Calculated properties

| compound | space group | case | theory | remark | result |
|---|---|---|---|---|---|
| HfS₃ (hafnium trisulfide) | No. 11 | - | LDA | - | mean atomic volume 19.1 Å³ per atom |
| Sc3Sb2Te | Immm | - | BEEF-vdW | - | mean atomic volume 25.9 Å³ per atom |
| NaLuPo2 | R-3m | - | r²SCAN | - | static relative permittivity 15.5 |
| Ca2AgO6I | R3 | - | DD-r2SCANH | - | calculated Eg 4.15 eV |
| Cd₅MgS₂Te₄ | No. 156 | - | HISS | - | second-order elastic constant C13 32.48 GPa; second-order elastic constant C33 81.15 GPa; second-order elastic constant C44 13.96 GPa; ν_VRH 0.345; longitudinal acoustic velocity (polycrystalline average) 3.637 km/s; transverse elastic wave velocity in the polycrystal 1.767 km/s |
| ordered PtS₀.₅Se₀.₅Te | No. 8 | - | optPBE-vdW | - | DOS within ~0.4 eV of EF 0.337 states/eV per atom |
| intermetallic Ti₈In | No. 139 | - | GGA-PBEsol | without LO-TO splitting | highest phonon wavenumber at q = 0 (without LO–TO splitting) 261 cm⁻¹ |
| ordered AuAl₀.₅Ga₀.₅S₂ | No. 82 | - | r²SCAN | without LO-TO splitting | highest phonon wavenumber at q = 0 (without LO–TO splitting) 426 cm⁻¹ |
| TiAs (titanium arsenide) | No. 187 | - | HISS | without LO-TO splitting | highest phonon wavenumber at q = 0 (without LO–TO splitting) 256 cm⁻¹ |
| InAl4BSb6 | P3m1 | - | SevenNet-0 (machine-learned potential) | without LO-TO splitting | highest phonon wavenumber at q = 0 (without LO–TO splitting) 467 cm⁻¹ |
| silver lead bromide AgPbBr₃ | No. 6 | biaxial ε∥ = -1.2%, (001) plane | r²SCAN | - | a-axis length 5.949 Å; cell length b 4.395 Å; ρ_calc 5.029 g cm⁻³ |
| GaAlCdSe₃Te | No. 1 | biaxial ε∥ = +3%, (100) plane | GGA-PBEsol | - | E_strained − E_unstrained 9.604 meV/atom; mean biaxial stress (tension positive) 1.831 GPa |
| NaLuO2 | R3m | on the lattice of NaScO2 | B3PW91 | - | calculated Eg 6.19 eV |
| TlPSSe₂ | No. 71 | - | LDA | doubtful: it relaxed to a cell whose proportions differ from the given one's by over 8% | electron effective mass m* 0.52 m₀ |
| intermetallic BaIr | No. 194 | - | LAK | - | DOS within ~0.2 eV of EF 0.449 states/eV per atom; ⟨vF⟩ 6.759 10⁵ m/s |
| intermetallic TaW₂Mo | No. 71 | external pressure of 4 GPa | HISS | - | frequency of the lowest Γ-point optical mode (negative values denote imaginary frequencies) 164.5 cm⁻¹ |